DFT results

formula & symmetry & system & method & remark & result \\
\hline
trigonal Hf$_2$TiSe$_6$ & P$\bar{3}$1m, No. 162 & freestanding sheet, 2 layers & r2SCAN+D3(BJ) & - & energy of cleavage 0.38 J m⁻² \\
trigonal TiCo$_2$As$_2$ & P$\bar{3}$m1, No. 164 & - & SevenNet-l3i5 (machine-learned potential) & - & V/N 14.8 Å^3/atom \\
AlPSSe3 & P1 & neutral S vacancy, 36-atom cell & DD-r2SCANH & - & theoretical maximum gap around the Fermi energy 2.938 eV; theoretical HOMO-LUMO gap 2.938 eV \\
triclinic Ge$_3$Si$_{13}$ & P1, No. 1 & carbon substitutional on germanium (site 1 of 2), 1 in 6 & DFT-r2SCAN & - & a 5.403 Å; cell length b 6.612 Å; lattice constant c 10.11 Å; ⟨d⟩ from the doped site to its 4 NNs 1.992 Å; relative change in volume per atom -4.263 % \\
Ge2Si & P1 & - & DFT (LDA) & - & theoretical HOMO-LUMO gap 0.109 eV \\
hexagonal Be$_3$N$_2$(10$\bar{1}$0) surface & - & 7.4 Å film & r2SCAN+D3(BJ)-ATM & - & CBM depth below vacuum 1.93 eV \\
SrBiO$_3$ & - & (11$\bar{2}$0)-oriented slab, about 12 Å thick (on the ordered crystal's own axes), with Se for the outermost O & MS-B86bl & - & CBM depth below vacuum 5.07 eV \\
linzhiite (FeSi$_2$) & - & scandium substitutional on iron, 25% Sc & PBEsol+DMFT & - & largest persistent d-electron local moment in the paramagnet 0.681 Bohr magnetons; largest instantaneous d-electron local moment 1.755 Bohr magnetons \\
monoclinic Al$_3$Ga$_5$C$_6$ & Pm, No. 6 & - & DFT-r2SCAN & - & D$_{calc}$ 4.971 g/cm^3; cell length b 3.365 Å; lattice angle β of the conventional cell 102.8 deg; mean nearest-neighbour (NN) distance of aluminum for a coordination number of 4 2.060 Å \\
orthorhombic TiNb$_5$Ni$_6$ & Immm, No. 71 & - & BEEF-vdW & - & density of states within about 0.4 eV of the Fermi energy 1.021 states/eV per atom \\
rock-salt InTe & - & platinum substitutional on indium, 1 in 16 & vdW-DF-C09 & - & density of states within about 0.4 eV of the Fermi energy 0.429 states/eV per atom \\
trigonal W$_2$S$_2$SeTe & P3m1, No. 156 & neutral sulfur vacancy (site 1 of 4), 36-atom cell & r2SCAN+rVV10 & - & mean radial displacement of the defect's first coordination shell (positive outward) -0.005 Å; largest atomic shift in the host crystal 0.078 Å \\
L12 Ni$_3$Ge(1 1 1) surface & - & 6.1 Å film & DFT-r2SCAN & - & mean nearest-neighbor separation 2.465 Å; geometric slab thickness excluding atomic radii 4.197 Å; smallest interatomic separation 2.457 Å \\
tetragonal Cs$_4$TlCl$_5$ & I4, No. 79 & - & MACE-MPA-0 (machine-learned potential) & - & C$_{44}$ 3.79 GPa; Voigt-Reuss-Hill Poisson ratio ν$_{VRH}$ 0.301; polycrystalline longitudinal elastic wave velocity v$_l$ 2.333 km/s; transverse elastic wave velocity in the polycrystal 1.244 km/s; Debye temperature (elastic) 118.7 K \\
FeCoSb4 & P2/m & (110) surface, 5.6 Å film & DFT (LDA) & doubtful: it includes the strain energy of another functional's geometry & specific surface energy 0.79 J m⁻² \\
tetragonal PdNi$_7$ & P4/mmm, No. 123 & - & DFT (LDA) & - & density of states within about 0.4 eV of the Fermi energy 1.494 states/eV per atom; DOS spin polarization near E$_F$ -61.96 %; maximum spin magnetic moment on a single atom 0.687 Bohr magnetons \\
rhombohedral Li$_2$IrBr$_6$ & R$\bar{3}$, No. 148 & - & optPBE-vdW & - & density of states within about 0.4 eV of the Fermi energy 0.705 states/eV per atom \\
monoclinic Sn$_4$Si$_4$CGe$_7$ & Pm, No. 6 & - & DFT-PBEsol & - & a 8.072 Å; cell length b 4.008 Å; lattice constant c 12.03 Å \\
LiSr3TaO6 & R-3c & neutral Ta vacancy, 44-atom cell & DFT-HSE06 & - & theoretical maximum gap around the Fermi energy 4.050 eV; theoretical HOMO-LUMO gap 0.383 eV; total spin magnetic moment of the cell 5 Bohr magnetons; maximum spin magnetic moment on a single atom 0.692 Bohr magnetons \\
trigonal FeCo$_7$Pd$_4$ & P3m1, No. 156 & - & DFT-PBEsol & - & density of states within about 0.4 eV of the Fermi energy 1.058 states/eV per atom; DOS spin polarization near E$_F$ -54.98 %; maximum spin magnetic moment on a single atom 2.516 Bohr magnetons \\
Y2PdAuAl4 & Amm2 & neutral Y vacancy (next to 10 Al, 2 Au, 3 Pd and 2 Y), 32-atom cell & DFT-r2SCAN & - & mean radial displacement of the defect's first coordination shell (positive outward) -0.046 Å; largest atomic shift in the host crystal 0.184 Å \\
orthorhombic AgCu$_5$(0 1 0) surface & Cmmm, No. 65 & 16.4 Å film & r2SCAN+SOC & - & theoretical VBM–CBM gap 0.00 eV \\
fergusonite LuTaO$_4$ & C2/c, No. 15 & tellurium substitutional on tantalum, 1 in 4 & r2SCAN+rVV10 & - & total spin magnetic moment of the cell 1 Bohr magnetons; maximum spin magnetic moment on a single atom 0.210 Bohr magnetons \\
orthorhombic CuNi$_5$Ag$_6$Al$_4$ & Fmm2, No. 42 & - & DFT-PBEsol & - & bulk modulus B 149 GPa \\